Cu substituting for Ni at the Σ3 (111)[1-10] symmetric tilt grain boundary in fluorite NiSi2, one solute atom per 0.88 nm² by DFT (PBEsol) (remark: not checked against measurements) → energy of the solute at its most stable segregation site minus that on a substitutional site in bulk NiSi₂ -0.68 eV
O monovacancy close to the am-SiO₂/beta-Ga₂O₃(-201) heterointerface, 6.1 Å into the β-Ga2O3 from interface 2, at a site bonded to 4 Ga by hybrid DFT (HSE06) (remark: one site in one model; shallow levels aren't counted) → stable charge with the Fermi level at the VBM of β-Ga₂O₃ 2 e, stable charge state at E_F = CBM of β-Ga₂O₃ 0.00 e
monoclinic gallium(III) oxide, complex formed by an O monovacancy and a Be atom occupying a Ga lattice site, charge +1, at a 4-fold site of Ga and a 3-fold site of O, Cs symmetry, atom: the defect's Be, with 3 O as neighbours by DFT (r2SCAN) → highest local vibrational mode (LVM) frequency with only this atom allowed to move 818 cm⁻¹, second-highest vibrational wavenumber from the single-atom partial Hessian (all other atoms frozen) 789 cm⁻¹, ν̃_E (softest axis, all other atoms fixed) 479 cm⁻¹
amorphous GaZnO_x (Ga/Zn = 5/1), O atom (bonded to 2 Ga and 1 Zn; 2.95 Å from the defect) at interstitial H (charge -1; as H on metal; nearest metals Ga at 1.6 Å, Zn at 2.0 Å, Ga at 3.1 Å, Zn at 3.1 Å and Zn at 3.2 Å) by DFT (r2SCAN) (remark: not checked against measurements; a learned potential made the glass; usually not the lowest form at this charge; includes a lasting rearrangement of the glass; without the cell's charged background, about 0.2 eV higher per unit of positive charge; with the core hole its sign may differ) → O 1s binding energy shift in the initial-state approximation, relative to the O mean in the pristine film -0.43 eV, initial-state O 1s core-level binding energy shift relative to the same atom in the defect-free structure -0.05 eV
surface reaction Ru(CH₂CHCHCH₂)(CO)₂_ads → Ru(CO)₂_ads + CH₂CHCHCH₂_ads over Ru(0001) by harmonic transition-state theory on rev-vdW-DF2 (remark: this method missed its lab check on barriers; a ligand is bound by another atom than usual; the saddle has no imaginary mode on a rigid slab) → log10 of the backward rate constant in site⁻¹ s⁻¹ at 300 °C and unit coverages 7.6
adsorbed C monomer on clean TaN(100) (cubic, distorted) by rev-vdW-DF2 (remark: not checked against measurements; the adatom is metastable, as it's lower once it enters or rearranges the surface; a soft, vacancy-free slab, unlike the real crystal) → E_b of the adatom relative to the free atom (negative = bound) -7.208 eV
a-InGaZnO₄ (6.9 OH/nm²), band of the W-F stretch of F bonded to W (the 2nd highest in wavenumber of 3 such; one mode per cell) at the reacting site before the step O-WF5* + H2O → O-WF4(OH)* + HF (earlier: WF6 binds at O-H and loses F as HF), 1.2 nm² cell by DFT (PBEsol) (remark: such values missed their lab check in r2SCAN+rVV10; one small patch, and a learned potential made the glass) → harmonic frequency 611 cm⁻¹
amorphous Al2O3 on amorphous InGaZn4O7, O atom (bonded to 1 H at 0.98 Å and 2 Al at 1.80 to 1.86 Å; bonded to the added H; 3.1 Å into the amorphous Al2O3 from the interface) at an O vacancy with added H (charge +3; 3.7 Å into the amorphous Al2O3 from the interface) in a stack by HSE06 ΔSCF (remark: atoms' shifts narrowly missed their lab check; one small model of the interface; includes a wider rearrangement of the stack; atoms move off their sites; the passivant doesn't stay bonded at the defect; a lower structure may be missing) → O 1s chemical shift relative to the same atom in the absence of the defect 2.86 eV
c-SrTiO₃:Nb (Pm-3m) with Nb_Ti on 6.25% of Ti sites, 1.0×10²¹ cm⁻³, periodic array of neutral dopants, at the undoped r2SCAN lattice, no spin-orbit coupling by LAK on r2SCAN geometries (remark: not checked against measurements; forms that distort the whole host were lower) → Fermi level position above the CBM 0.156 eV
alpha-quartz SiO2 in P3221, S on O's site next to S on O's site, charge +1, spin 1/2, about C2 symmetry, nucleus: Si with 3 O at 1.59 to 1.60 Å and 1 S at 2.13 Å, 2.13 Å from the atom with the most spin, mean of 2 alike by PBEsol on HSE06 geometries (remark: the isotropic part lacks core polarization) → isotropic part of the ²⁹Si hyperfine tensor 11.2 MHz, anisotropic part b of the silicon-29 hyperfine interaction (where A∥ = a + 2b) -0.59 MHz
cubic indium phosphide in F-43m, complex formed by a Sn atom occupying an In lattice site and a Mg atom occupying an In lattice site, charge 0, atom: P with 1 Sn at 2.50 Å, 1 Mg at 2.55 Å and 2 In at 2.58 Å, 2.5 Å from the defect by PBEsol ΔSCF on r2SCAN geometries (remark: such values missed their lab check, which had only other elements; one k-point can split like atoms by about 0.3 eV) → P 2p XPS chemical shift relative to the defect-free host 0.03 eV
single Mo atom adsorbed on the Al(111) surface at a biaxial tensile strain of 1.5% by r2SCAN+rVV10 (remark: functionals disagree on its spin) → energy change for site exchange with a surface atom -2.115 eV